[PBEsol] Sc4HfZrN4 [C2/m]: bulk modulus = 166 GPa
[r2SCAN] rocksalt NaBr [#225], -1% uniaxial strain along [110]: calculated smallest direct gap = 5.020 eV [measured: unstrained NaBr (NaCl structure, Fm-3m): band gap 7.5 eV]
[HSE06] rhombohedral NiMnLa2O6: largest spin moment on one atom = 2.820 μB [measured: NiMnLa2O6 (double perovskite): ordered moment 3 μB (ceramic, for Mn, neutron diffraction)]
[HSE06] monoclinic Bi2CaS3O [#8]: calculated smallest direct gap = 2.366 eV
[r2SCAN+rVV10] rhombohedral FeLu2KO6 [#148]: net moment = 0.30 μB per atom
[MACE-MPA-0 (machine-learned potential)] tetragonal RuW2Ta2 [#139] (remark: without LO-TO splitting): top optical phonon = 179 cm⁻¹
[SG4] tetragonal MgAgSr2 [#123] (remark: doubtful): mean Fermi velocity = 4.039 10⁵ m/s
[r2SCAN] BaNbSbO6 [Cm]: static permittivity = 13.0